amorphous SiO2 with 4.1 OH per nm², band of the Si-O stretch of O bonded to Hf and Si (mixed with the Si-O stretch of OH bonded to Si; the higher in wavenumber of 2 such; one mode per cell) at the reacting site after the step O-H* + O-Hf(C5H5)(NMe2)2* → (O)2Hf(C5H5)(NMe2)* + HNMe2 (earlier: HfCp(NMe2)3 binds at O-H and loses NMe2 as HNMe2), 1.5 nm² cell
functional: PBEsol
remark: not checked against measurements; one small patch, and a learned potential made the glass; the product may have lower forms; rough, from few k-points
IIR per cell (in-plane, x + y): 50 km/mol